Calculated properties

Within HSE06 on r2SCAN geometries, an O atom (bonded to 1 In and 3 Zn at 1.96 to 2.12 Å) in non-crystalline In-Zn oxide of metal composition In:Zn = 1:1 (quenched sample no. 3, free of defects) (remark: such values missed their lab check; a learned potential made the glass; the sign means little, as η is near 1) is found to have a ¹⁷O quadrupole coupling C_Q (eQV_zz/h) of 2.08 MHz.
wurtzite Al0.67Sc0.33N alloyed with B at 8.33% of the cation sites ((0001)-oriented film at +3% biaxial strain, single Al28Sc16B4N48 special quasirandom structure) was studied in LDA (remark: not checked against measurements), where its piezoelectrically stiffened longitudinal sound velocity along the c axis equals 7.82 km/s.
Within r2SCAN-D4//ωB97X-D3(BJ), the gas-phase dissociative electron attachment e⁻ + C5F10O → i-C3F7⁻ + CF3CO (parent molecule: perfluoro(3-methyl-2-butanone)) (remark: not checked against measurements) is found to have a thermodynamic energy threshold E_thr at 0 K of 0.68 eV.
Within HSE06-D3//r2SCAN+rVV10, N2O adsorbed on hydroxylated monoclinic ZrO2(-111) with 4.5 × 10¹⁴ bridging OH per cm² (molecularly adsorbed at 0.75 per nm²) (remark: not checked against measurements) is found to have a ΔE_ads (negative means binding) of -0.45 eV.
The reaction Mg* + F* + SiBr4(g) → MgBr* + SiFBr3(g) at a top Mg atom (originally bonded to 5 F) on MgF2(110) (1.58 nm² cell) was studied in r2SCAN+rVV10 (remark: not checked against measurements; a state may be metastable), where its ΔE of ligand uptake equals 0.42 eV.
An In atom (bonded to 5 O at 2.05 to 2.26 Å) in low-density amorphous structure of InGaZnO4 at 4.75 grams per cubic centimetre (quenched sample no. 1, free of defects) was studied in HSE06 on r2SCAN geometries (remark: such values missed their lab check, which had only other elements; a learned potential made the glass), where its QCC C_Q for In-115 equals 410 MHz.
Within ωB97M-V/SMD//B3LYP-D4, the NH3-assisted reaction of H2O with Si(OSiH3)3-F (a fluorinated SiO2 model cluster) that breaks the Si-F bond in aqueous solution (associative attack at 1 molar etchant, with 3 more water molecules included explicitly) (remark: this method missed its lab check) is found to have a ΔG‡ at 25 °C (maximum rise in G from the reactants or any prior minimum) of 47.7 kJ/mol, a log10 of the Eyring rate constant per bond (s⁻¹) at 25 °C and 1 M etchant of 4.4 and a common logarithm of the per-bond second-order rate constant k_2 in L mol⁻¹ s⁻¹ (Eyring theory, 25 °C, infinite dilution) of 4.4.
Within PBEsol, interstitial O in a stack of amorphous HfO2 between TiN(001) electrodes (1.7 Å from the electrode's outer plane at interface 1, 8.6×10¹³ per cm²) (remark: one site in one model; the defect moves or rebonds away from this site) is found to have a Bader charge transfer from defect to electrode, in electrons gained by the electrode of -0.86 and a QTAIM atomic charge of O of -1.22 e.
The etch step (*Ge)2(*GeH)GeF + HF(g) + H2O(g) → (*Ge)(*GeH)GeF2 + *GeH + H2O(g) (HF breaking the Ge-Ge back bond, with H2O as the proton's relay) on dimerized Ge(100)-(2×1) with one terminal Ge-H bond per dimer atom (simulation box with 1.28 nm² in-plane area) was studied in HSE06-D3(BJ)//r2SCAN+rVV10 (remark: its k-points omit Γ, so the gap may be too wide), where its theoretical HOMO–LUMO gap of the thin slab before the step, including surface states equals 1.75 eV, its E_HOMO (slab, before reaction, vs. vacuum) equals -5.42 eV, its E_LUMO − E_vac of the slab before reaction equals -3.67 eV, its theoretical thin-slab band gap including surface states at the transition state equals 1.71 eV, its theoretical E_LUMO − E_HOMO of the reacted thin slab (surface states counted, any gas product removed) equals 1.78 eV and its vacuum-aligned highest occupied level of the product slab, free of gaseous products equals -5.67 eV.
Within r2SCAN (VASP), substitutional Ir on the Ru site at the (111) intrinsic stacking fault in Ru (elemental ruthenium) [Fm-3m] is found to have a Bader charge of Ir at the site nearest the fault plane of -0.3 e, a distance from Ir on the site closest to the fault plane to its nearest Ru neighbor of 2.632 angstrom, an Ir off-site displacement (site nearest the fault plane) of 0.01 angstrom, a Bader charge of Ir far from the fault of -0.4 e, a minimum Ir–Ru distance far from the fault plane of 2.687 angstrom and an off-site shift Δr(Ir) at a site remote from the fault of 0.00 angstrom.
Within r2SCAN-D4//ωB97X-D3(BJ), the unimolecular decomposition of RuFCl(g) to RuCl(g) and F(g) (remark: not checked against measurements) is found to have a bond dissociation energy at 0 K of 5.12 eV.
Within ωB97M-V//ωB97X-D3(BJ), the gas-phase dissociation La(tBu)Cl2⁺ (rearranged) → La(tBu)Cl⁺ (rearranged) + Cl (remark: not checked against measurements) is found to have a dissociation energy at 0 K of 3.52 eV.
the gas-phase ligand exchange Mo(CH2CHCH2)Cp(CO)2 + AlCl3 → Mo(CH2CHCH2)Cl(CO)2 + AlCpCl2 was studied in transition-state theory with Eckart tunneling on PW6B95-D3(BJ)//ωB97X-D3(BJ) (remark: not checked against measurements; in ωB97M-V at 300 °C it's limited by the products' separation, so only an upper bound), where its log10 of the high-pressure-limit rate constant (cm³ molecule⁻¹ s⁻¹) at 100 °C equals -29.7, its log10 of the high-pressure-limit rate constant (cm³ molecule⁻¹ s⁻¹) at 200 °C equals -25.0, its log10 of the high-pressure-limit rate constant (cm³ molecule⁻¹ s⁻¹) at 300 °C equals -21.9 and its log10 of the high-pressure-limit rate constant (cm³ molecule⁻¹ s⁻¹) at 400 °C equals -19.8.
Within PBEsol ΔSCF on r2SCAN+rVV10 geometries, an O atom (in C4H12NOSi; bonded to C and Si; accepting an H bond from O) of the adsorbed product of the step O-SiMe2(NMe2)* + N2O → O-SiMe(NMe2)(OMe)* + N2 (earlier: SiMe2(NMe2)2 binds at O-H and loses NMe2 as HNMe2) on α-cristobalite SiO2(101) with 4.9 single silanols per nm² (coverage 0.61 per nm²) (remark: not checked against measurements; the product may have lower forms) is found to have an O 1s binding energy shift relative to O bonded to N in gas-phase N2O of -3.39 eV.
Substitutional tantalum in c-elemental silicon (charge state +1, off-center Ta, free-carrier scattering neglected, defect concentration 1×10²⁰ cm⁻³, 300 K, RTA) was studied in r2SCAN + T-matrix and Boltzmann transport (remark: this method missed its lab check on dopants that give free carriers), where its phonon frequency at 50% cumulative lattice thermal conductivity equals 1.3 THz and its phonon mean free path (MFP) at which cumulative κ reaches 50% of the total equals 580 nm.
Within B2GP-PLYP-D3(BJ)//ωB97X-D3(BJ), the gas-phase dissociation TeO2Br2 → TeO2Br + Br (remark: not checked against measurements) is found to have a bond dissociation energy at 0 K of 1.75 eV.